With r2SCAN+rVV10, we obtain for P63mc AlN(11-20) on P42/nmc HfO2(100) a work of separation (WoS) of 1.93 J/m^2, a smallest cross-interface atomic separation of 1.80 angstrom and an interfacial dipole of 1.11 eV. With r2SCAN, we obtain for Be3Ga8GeSi2B2As16 (P1) a density of 5.00 g cm⁻³, an energy relative to competing phases of 53 meV per atom and a cohesive energy of the solid of 3.59 eV atom⁻¹.